{"formula": "AgAl3Te5", "sg": "P1", "xc": "hybrid DFT (HSE06)", "volume per atom [Å³/atom]": 31.4}
{"formula": "CrTiO3", "sg": "R3c", "xc": "r²SCAN+rVV10", "highest magnetic moment on any atom [μB]": 2.19, "magnetization [T]": 0.47, "absolute value of the spin polarization at EF [%]": 100, "energy by which FM order is favored over the best competing order [meV per magnetic atom]": 69}
{"formula": "RbGeBr3", "sg": "P213", "xc": "r²SCAN+rVV10", "formation enthalpy [eV/atom]": -1.14}
{"formula": "CaTa2O6", "sg": "Pmc2_1", "case": "compare: structure", "xc": "PBE against the same structure", "PBE energy above the lower-lying structure in the trial's report [meV per atom]": 21}
{"formula": "NiTiO(PO4)", "sg": "C2/c", "xc": "r²SCAN+U", "formation enthalpy [eV/atom]": -2.47}
{"formula": "K2LaBr5", "sg": "Pnma", "xc": "r²SCAN+rVV10", "total magnetic moment per atom [Bohr magnetons per atom]": 0.00}
{"formula": "NaCaReC2", "sg": "Pnma", "xc": "DFT (r2SCAN)", "total magnetic moment per atom [Bohr magnetons per atom]": 0.00}
{"formula": "CaNb2O4", "sg": "Pmc2_1", "xc": "DFT (r2SCAN)", "formation enthalpy [eV/atom]": -2.90}
{"formula": "arsenopyrite-type RhP2", "sg": "P2_1/c", "xc": "DFT (r2SCAN)", "formation enthalpy [eV/atom]": -0.74}
{"formula": "N2S3Cl2", "sg": "P21", "xc": "r²SCAN+D4", "calculated min. direct gap [eV]": 1.26}
{"formula": "Al2TeO6", "sg": "R3", "xc": "DFT (r2SCAN)", "formation enthalpy [eV/atom]": -2.24}
{"formula": "BeGeAs2", "sg": "I-42d", "xc": "r²SCANh", "total magnetic moment per atom [Bohr magnetons per atom]": 0.00}